Calculated properties

Mo2S2SeTe (space group Pm, No. 6)
functional: PBE+D3(BJ)
cell length a: 5.626 Å
cell length b: 3.265 Å
unit-cell edge length c: 12.86 Å
density: 6.503 g/cm^3
mean distance to the closest neighbouring atom: 2.474 Å
angle β between the conventional lattice vectors a and c: 90.69 deg

Si4H, 2D sheet, H → Br in the outermost H layer
functional: HSE06@PBE
E_vac − E_CBM: 4.2 eV

1T-PtSe2 (space group P-3m1), sheet, 1 layer
functional: PBE+D3(BJ)
cleavage energy Ecl: 0.6 J m-2

(110)-oriented NbBiTe4 surface (space group Imma, No. 74), 11.4-Å-thick slab
functional: rev-vdW-DF2
electron work function: 5.1 eV

GaAlN2 (space group R-3m)
functional: GGA-PBE
mean atomic volume: 9 Å³ per atom

PdAu2 (space group I4/mmm), (001) surface, 12.1 Å film
functional: GGA-PBEsol
remark: doubtful: the k-mesh, or the interpolation on it, may be too coarse
average DOS within approximately ±0.2 eV of the Fermi level: 0.424 states/eV per atom

hexagonal FeTe (space group P63/mmc), (11-20) surface, 4.0 Å film
functional: GGA-PBEsol
average DOS within approximately ±0.4 eV of the Fermi level: 1.530 states/eV per atom
electron spin polarization in an energy window around EF: -42.31 %
largest on-site spin moment: 1.523 Bohr magnetons

PbSbAsO6 (space group P312, No. 149)
functional: LDA (VWN)
calculated energy gap: 1.9 eV

(001)-oriented pyrite-type iridium oxide surface, 4.9-Å-thick slab
functional: GGA-PBEsol
average DOS within approximately ±0.2 eV of the Fermi level: 0.807 states/eV per atom

AlGa5P3As3 (space group Pm, No. 6)
functional: GGA-PBE
orientationally averaged effective hole mass (harmonic average): 0.177 m_0

MoNiSi (space group F-43m), (110) surface, 7.9 Å film
functional: GGA-PBE
average DOS within approximately ±0.2 eV of the Fermi level: 1.061 states/eV per atom
electron spin polarization in an energy window around EF: 36.37 %
largest on-site spin moment: 0.591 Bohr magnetons

InScAl2O6 (space group P21/c), (001) surface, 10.3 Å film
functional: vdW-DF-cx
E_vac − E_CBM: 5.3 eV